Y₂CrAlO₆ (P4/mmm) was studied in CHGNet 0.3.0 (machine-learned potential) (remark: not the ground state), where its elastic constant C44 equals 89.48 GPa, its Poisson's ratio (Hill average) equals 0.303, its longitudinal speed of sound in a polycrystal equals 7.920 km/s, its transverse speed of sound in a polycrystal equals 4.212 km/s and its elastic Debye temperature equals 632.8 K.

CsBaHgBi (F4̄3m) was studied in DFT-PBEsol, where its elastic constant C44 equals 14.35 GPa, its Poisson's ratio (Hill average) equals 0.276, its longitudinal speed of sound in a polycrystal equals 2.255 km/s, its transverse speed of sound in a polycrystal equals 1.255 km/s and its elastic Debye temperature equals 122.7 K.